Calculated properties

Within RPBE//r2SCAN+rVV10, the etch reaction ZrF4(s) + 3 HCl(g) → ZrFCl3(g) + 3 HF(g) of ZrF₄(s) (C2/c) (remark: only r2SCAN+rVV10 has a lab check's verdict) is found to have an overall reaction energy per atom removed of 1.10 eV. The etch reaction GaF3(s) + C2H6(g) → GaF2(C2H5)(g) + HF(g) of bulk GaF3 (R-3c) was studied in r2SCAN+rVV10, where its overall reaction energy per atom removed equals 3.52 eV. The reaction Hf* + 4 F* + CH3OH(g) → Hf vacancy + HfF3(OCH3)(g) + HF(g) at a top Hf atom (originally bonded to 6 F) on amorphous HfF₄ (a-HfF₄) (1.39 nm² surface cell) was studied in ωB97M-V//r2SCAN+rVV10 (remark: r2SCAN+rVV10 missed its lab check on which materials etch; one site of one small amorphous model), where its overall reaction energy per atom removed equals 3.39 eV. The reaction Hf* + 4 F* + 3 Sn(acac)2(g) → Hf vacancy + HfF(acac)3(g) + 3 SnF(acac)(g) at a top Hf atom (originally bonded to 5 F and 1 O) on a-HfO₂ with an areal fluorine density of 6.7×10¹⁴ cm⁻² (1.19 nm² surface cell) was studied in rev-vdW-DF2//r2SCAN+rVV10 (remark: r2SCAN+rVV10 missed its lab check on which materials etch; one patch of a glass that a learned potential made; the surface is metastable, as it has a lower form), where its overall reaction energy per atom removed equals 2.63 eV. Within RPBE//r2SCAN+rVV10, the etch reaction YF3(s) + 3 CH4(g) → Y(CH3)3(g) + 3 HF(g) of YF₃(s) (Pnma) (remark: only r2SCAN+rVV10 has a lab check's verdict) is found to have an overall reaction energy per atom removed of 10.68 eV. The reaction Co* + 2 HCl(g) + NH3(g) → CoCl2(NH3)(g) + H2(g) at the added Co atom (originally bonded to 3 Co) on Co(0001) with an adatom (1.31 nm² cell) was studied in rev-vdW-DF2//r2SCAN+rVV10 (remark: not checked against measurements), where its overall reaction energy per atom removed equals -0.72 eV. The reaction Al* + 3 F* + 3 Hacac(g) → Al vacancy + Al(acac)3(g) + 3 HF(g) at a top Al atom (originally bonded to 4 F and 2 O) on amorphous AlOF (in a rebuilt form of the surface, 1.39 nm² cell) was studied in HSE06-D3(BJ)//r2SCAN+rVV10 (remark: r2SCAN+rVV10 missed its lab check on which materials etch; one site of one small amorphous model), where its overall reaction energy per atom removed equals 4.10 eV. The etch reaction ZnO(s) + 2 HCl(g) + 2 PMe3(g) → ZnCl2(PMe3)2(g) + H2O(g) of ZnO(s) (P63mc) was studied in ωB97M-V//r2SCAN+rVV10 (remark: only r2SCAN+rVV10 has a lab check's verdict), where its overall reaction energy per atom removed equals -1.98 eV. The reaction Al* + 3 F* + 2 Al(CH3)3(g) → 3 AlF(CH3)2(g) at the added Al atom (originally bonded to 5 F) on AlF₃/α-AlF₃(011̄2) with one AlF₃ unit added (1.92 nm² surface cell) was studied in r2SCAN+rVV10 (remark: this method missed its lab check on which materials etch), where its overall reaction energy per atom removed equals 2.97 eV. The reaction Al* + 3 F* + Ga(NMe2)3(g) → Al vacancy + AlF2(NMe2)(g) + GaF(NMe2)2(g) at a top Al atom (originally bonded to 2 O and 2 F) on a-Al₂O₃ with an areal fluorine density of 7.2×10¹⁴ cm⁻² (1.11 nm² surface cell) was studied in r2SCAN+rVV10 (remark: this method missed its lab check on which materials etch; one patch of a glass that a learned potential made; the surface is metastable, as it has a lower form), where its overall reaction energy per atom removed equals 3.48 eV. The reaction La* + 3 Cl* + 3 H2(g) → La vacancy + LaH3(g) + 3 HCl(g) at a top La atom (originally bonded to 8 Cl) on LaCl3(10-10) (1.96 nm² cell) was studied in rev-vdW-DF2//r2SCAN+rVV10 (remark: r2SCAN+rVV10 missed its lab check on which materials etch), where its overall reaction energy per atom removed equals 11.83 eV. Within r2SCAN+rVV10, the reaction Ni* + 2 Cl* + NH3(g) → NiCl2(NH3)(g) at the added Ni atom (originally bonded to 4 Cl) on NiCl₂(101̄4) carrying one additional NiCl₂ formula unit (1.44 nm² surface cell) (remark: not checked against measurements) is found to have an overall reaction energy per atom removed of 0.16 eV. Within r2SCAN+rVV10, the etch reaction MgCl2(s) + PEt3(g) → MgCl2(PEt3)(g) of MgCl₂(s) (R-3m) is found to have an overall reaction energy per atom removed of 1.41 eV. Within HSE06-D3(BJ)//r2SCAN+rVV10, the reaction Ga* + 3 F* + SiH4(g) → Ga vacancy + GaHF2(g) + SiH3F(g) at a top Ga atom (originally bonded to 3 F and 2 O) on F-terminated β-Ga₂O₃(010) (11.6 F/nm²) (1.37 nm² surface cell) (remark: r2SCAN+rVV10 missed its lab check on which materials etch; the surface is metastable, as it has a lower form) is found to have an overall reaction energy per atom removed of 3.54 eV. Within HSE06-D3(BJ)//r2SCAN+rVV10, the etch reaction CoCl2(s) + en(g) → CoCl2(en)(g) (en = ethylenediamine) of CoCl₂(s) (R-3m) (remark: only r2SCAN+rVV10 has a lab check's verdict) is found to have an overall reaction energy per atom removed of 0.20 eV. Within HSE06-D3(BJ)//r2SCAN+rVV10, the reaction Hf* + 4 F* + 4 Si(CH3)3(OCH3)(g) → Hf vacancy + Hf(OCH3)4(g) + 4 SiF(CH3)3(g) at a top Hf atom (originally bonded to already come out onto the surface, 6.3 Å from its site, and has 6 F) on surface-fluorinated monoclinic HfO₂(1̄11) (F coverage: 18.3 atoms/nm²) (on a reconstructed surface, cell area 1.31 nm²) (remark: r2SCAN+rVV10 missed its lab check on which materials etch; the surface has many rebuilt forms, and lower ones may exist; the surface is metastable, as it has a lower form) is found to have an overall reaction energy per atom removed of 2.31 eV. The reaction Zr* + 4 F* + HCl(g) → Zr vacancy + ZrF3Cl(g) + HF(g) at a top Zr atom (originally bonded to 6 F) on amorphous ZrF₄ (a-ZrF₄) (1.39 nm² surface cell) was studied in r2SCAN+rVV10 (remark: this method missed its lab check on which materials etch; one site of one small amorphous model), where its overall reaction energy per atom removed equals 3.17 eV. The etch reaction SnF4(s) + 2 pyridine(g) → SnF4(py)2(g) (py = pyridine) of bulk SnF4 (I4/mmm) was studied in RPBE//r2SCAN+rVV10 (remark: only r2SCAN+rVV10 has a lab check's verdict), where its overall reaction energy per atom removed equals -1.29 eV. The etch reaction LaF3(s) + 2 CH3COOH(g) → LaF(CH3COO)2(g) + 2 HF(g) of LaF₃(s) (P-3c1) was studied in r2SCAN+rVV10, where its overall reaction energy per atom removed equals 4.26 eV. The reaction In* + 3 F* + HNMe2(g) → In vacancy + InF2(NMe2)(g) + HF(g) at a top In atom (originally bonded to 3 O and 3 F) on fluorine-terminated bixbyite-type In₂O₃(111) with a F surface density of 3.4 nm⁻² (1.78 nm² surface cell) was studied in r2SCAN+rVV10 (remark: this method missed its lab check on which materials etch), where its overall reaction energy per atom removed equals 7.03 eV. Within rev-vdW-DF2//r2SCAN+rVV10, the reaction Sc* + 3 F* + 2 NH3(g) → Sc vacancy + ScF3(NH3)2(g) at a top Sc atom (originally bonded to 5 F) on ScF₃(100) (5-fold-coordinated site) (1.62 nm² surface cell) (remark: not checked against measurements; the vacancy's form may be peculiar to r2SCAN+rVV10) is found to have an overall reaction energy per atom removed of 2.66 eV. Within RPBE//r2SCAN+rVV10, the reaction Ti* + 4 F* + 2 SiCl4(g) → Ti vacancy + TiF2Cl2(g) + 2 SiFCl3(g) at a top Ti atom (originally bonded to 4 O and 2 F) on fluorinated anatase TiO₂(101) carrying 10.3 F/nm² (1.16 nm² surface cell) (remark: r2SCAN+rVV10 missed its lab check on which materials etch) is found to have an overall reaction energy per atom removed of 0.76 eV. The reaction Y* + 3 Hacac(g) → Y vacancy holding 3 H + Y(acac)3(g) at a top Y atom (originally bonded to 5 O) on bare bixbyite-type Y₂O₃(111) (1.94 nm² surface cell) was studied in ωB97M-V//r2SCAN+rVV10 (remark: r2SCAN+rVV10 missed its lab check on which materials etch), where its overall reaction energy per atom removed equals -1.77 eV.